Calculated properties

FePd3B4 (#25) (two-up, one-down spin sequence) was studied in AM05, where its maximum local spin moment equals 1.201 μ_B. Within PET-MAD-S 1.6 (machine-learned potential), TaB (Pnma) is found to have a Hill shear modulus of 206.5 GPa, an E_VRH of 484.7 GPa, a ν_VRH of 0.173, a longitudinal acoustic velocity (polycrystalline average) of 6.073 km/s, a S-wave velocity of the polycrystalline material of 3.817 km/s and a Debye characteristic temperature from elastic data of 558.7 K. Fe2CrCSn (#123) was studied in WC, where its total magnetic moment per atom equals 0.78 μ_B/atom. Within PBEsol, NbAuGa (#194) is found to have a density of states within about 0.2 eV of the Fermi energy of 0.623 states/eV per atom, a Hill shear modulus of 74.91 GPa, an E_VRH of 196.8 GPa, a single-crystal elastic constant C11 of 296.5 GPa, a single-crystal elastic constant C12 of 156.7 GPa and a single-crystal elastic constant C13 of 112.3 GPa. Within r²SCAN, Ba2IrAu (#160) (biaxially strained by +1.2% in the (0001) plane) is found to have a volume of 39.5 A^3/atom. Within optB88-vdW, Mg6S2SeTe3 (#156) is found to have a calculated VBM–CBM gap of 1.68 eV. MoNi9Sb2 (#123) was studied in PBEsol, where its formation energy from the elements equals -0.12 eV/atom. Within rev-vdW-DF2, ZrGe2S3Se3 (#8) is found to have a density of states within about 0.2 eV of the Fermi energy of 0.206 states/eV per atom.